Computed values

Crystal; Symmetry; System; Theory; Result
ordered Sn₀.₅Ge₀.₅Se₂; -; 2D slab, biaxially strained in plane by +1.2%; PBE; valence band maximum below the vacuum level 5.93 eV
VSn3S7Se; P3m1; +2% biaxial strain in the (0001) plane; r²SCAN; "D(E) averaged from about 0.4 eV below to about 0.4 eV above EF 0.262 states/eV per atom; spin polarisation near the Fermi level 78.82 %; largest on-site spin moment 1.505 μB"